DFT results

We ran r2SCAN+D3(BJ) on a neutral missing P atom (V_P) in In₄N₂PSb in No. 1 (32-atom supercell, elemental reference states) (remark: doubtful: it includes the strain energy of another functional's geometry) and found that its ΔEf is 0.1 eV.

We ran PET-OMat-S (machine-learned potential) on NaLiSc₂Te₄ in No. 123 and found that its bulk modulus B0 is 46 GPa.

When a two-dimensional structure of InGa₃Te₄ is calculated with r²SCAN, the valence band maximum below the vacuum level is 5.5 eV.

When the (112̄0) surface of GaAl₂AsSb₂ in No. 156 (6.4 Å thick layer) is calculated with LAK, the electron affinity χ is 4.7 eV.

We ran revPBE+D3(BJ) on a (001) film of SrLaI4 (about 9 Å thick, with Se for the outermost I) and found that its calculated band gap is 0.0 eV.

We ran PET-OMAD-S (machine-learned potential) on Ga₇AsP₃Sb₃ in No. 146 and found that its cell volume per atom is 24 Å³/atom.

When Pd12ZrGe2Si3 in P-6 is calculated with r2SCAN+rVV10 (remark: doubtful: it includes the strain energy of another functional's geometry), the enthalpy of mixing ΔH_mix from the P6̄ end members Pd₄GeSi and Pd₄ZrSi is 0.661 meV atom⁻¹.

When C substituting for N in Li4NH in C2/c (1 in 4) is calculated with r²SCAN, the net spin magnetic moment per cell is 1 Bohr magnetons and the maximum local spin moment is 0.467 Bohr magnetons.

When the (111) surface of bcc iron (10.5 Å thick layer) is calculated with PBEsol, the magnetic moment is 2.3 μ_B/atom.

When the (100) surface of In3P2As in Imm2 (4.2 Å film) is calculated with PBE, the valence band maximum below the vacuum level is 5.2 eV.

We ran PBEsol on the (001) surface of LiNbO3 in C2/c (19.6 Å film) and found that its surface energy is 2.3 J m⁻².

We ran PBEsol on the (112̄0) surface of NbVN₂ in No. 187 (5.7 Å thick layer) and found that its density of electronic states g(E) within roughly 0.2 eV on either side of the Fermi level is 0.831 states/eV per atom.

When NiSi₂ (nickel disilicide) in No. 225 is calculated with PBEsol, the density of electronic states g(E) within roughly 0.2 eV on either side of the Fermi level is 0.301 states/eV per atom and the average electron speed at the Fermi level is 6.803 10⁵ m/s.

We ran PBEsol on the (0001) surface of α-quartz silicon dioxide (7.3 Å thick layer) and found that its valence band maximum below the vacuum level is 8.5 eV. As measured, SiO2 (amorphous) has an ionisation energy of 9.4 eV.

When Te substituting for Cl (next to 1 Ag and 3 Li) in LiAgCl2 in R3m (1 in 14) is calculated with PBEsol (remark: doubtful), the unit cell dimension c is 19.76 Å.

We ran PBEsol on a neutral missing Ge atom (V_Ge) (site 2 of 2) in Si₄CGe₃ in No. 38 (32-atom supercell, elemental reference states) (remark: doubtful) and found that its ΔEf is 0.6 eV.

We ran PBEsol on the (112̄0) surface of Ti₄HgPbC₂ in No. 187 (6.3 Å thick layer) and found that its surface energy is 2.2 J m⁻².

When the (10-10) surface of Pt2Al3 in P-3m1 (11.0 Å film) is calculated with PBE, the mean nearest-neighbour distance is 2.499 Å, the film thickness t from the outermost nuclear positions is 9.570 Å and the minimum atomic pair distance r_min is 2.458 Å.

When W₁₂TaMo in No. 2 is calculated with SCAN, the density of electronic states g(E) within roughly 0.4 eV on either side of the Fermi level is 0.402 states/eV per atom.

We ran r2SCAN+rVV10 on TaMoTe4 in P-6m2 and found that its density of electronic states g(E) within roughly 0.4 eV on either side of the Fermi level is 0.406 states/eV per atom.

When a neutral missing Y atom (V_Y) (site 1 of 2) in Y₂ScInN₄ in No. 160 (32-atom supercell, elemental reference states) is calculated with PET-OMat-S (machine-learned potential), the ΔEf is 8.2 eV.

We ran PBE on Fe substituting for Ni in NiAl in P4/mmm (under -1% of biaxial strain in the (001) plane, 6.25% Fe) and found that its unit cell dimension a is 2.864 Å, its unit cell dimension c is 2.929 Å, its avg. dopant–NN distance (8 neighbors) is 2.488 Å and its change in average atomic volume is -0.342 %.

We ran PBEsol on the (110) surface of CsKMnH₆ in No. 216 (12.0 Å thick layer) and found that its electron affinity χ is 3.1 eV.

When the (0001) surface of hcp Ag in P63/mmc (4.8 Å film) is calculated with SCC-DFTB (tight binding), the density of electronic states g(E) within roughly 0.2 eV on either side of the Fermi level is 0.345 states/eV per atom.